First-principles data

With r2SCAN meta-GGA, we obtain for Al diffusion in bulk hcp Ru (remark: this method missed its lab check) a migration barrier of the pair of substitutional Al and a vacancy on Ru sites of 2.12 eV.